{"compound": "selenium (Se)", "space_group": "No. 12", "system": "under 3 GPa", "method": "LDA", "density of states within about 0.2 eV of the Fermi level [states/eV per atom]": 0.585, "mean Fermi velocity [10⁵ m/s]": 6.293}
{"compound": "RbNbSe₃", "space_group": "No. 36", "system": "biaxially strained by +2% in the (001) plane", "method": "SOGGA11", "remark": "doubtful: it relaxed to a cell whose proportions differ from the given one's by over 8%; without LO-TO splitting", "highest zone-center phonon [cm⁻¹]": 318}
{"compound": "HgGaBr4", "space_group": "P-1", "method": "GW (G0W0@r²SCAN)", "calculated band gap [eV]": 4.3}
{"compound": "Be₃Zn₃Se₅Te", "space_group": "No. 156", "method": "r²SCAN-L", "hole mass (harmonic mean over directions) [m_e]": 0.354}